First-principles data

r²SCAN gives Sc2GaAlO6 [Cm] an average electron effective mass of 0.54 m_e.

optB88-vdW gives GeSi₁₃ [R3m, no. 160] (+2% biaxial strain in the (0001) plane) an average electron effective mass of 0.28 m_e.

revPBE gives Li₂SO₄ [Cmcm, no. 63] an average electron effective mass of 0.67 m_e.

LDA gives GeF₂ [P2₁2₁2₁, no. 19] (-1.5% biaxial strain in the (100) plane) (remark: doubtful) an average electron effective mass of 1.18 m_e.

mBJ predicts that AgHgAsS3 [Cc] (-0.5% biaxial strain in the (001) plane) has an average electron effective mass of 0.58 m_e.

PBE gives TlScF4 [P4/mmm] an average electron effective mass of 0.59 m_e.

PBE gives FeSi-type RuSi (remark: doubtful: the gap is so narrow that the bands may be inverted) an average electron effective mass of 1.02 m_e.

PBE predicts that CsBi [P21/c] (+6.75% shear strain between [001] and [010]) has an average electron effective mass of 0.54 m_e.

PBE+D3 predicts that CuLaSTe [P2₁/c, no. 14] has an average electron effective mass of 0.27 m_e.

PBEsol predicts that HfSn₂SiO₈ [P2, no. 3] has an average electron effective mass of 0.32 m_e.

GFN1-xTB (tight binding) predicts that alpha-Si₃N₄ [P31c, no. 159] (+1% biaxial strain in the (0001) plane) has an average electron effective mass of 0.81 m_e. When Si3N4 (amorphous) is measured, the electron mass is 0.5 m_e (film, approximate value).

PBE+D3(BJ) predicts that Na3HI2 [P4/mmm] has an average electron effective mass of 0.63 m_e.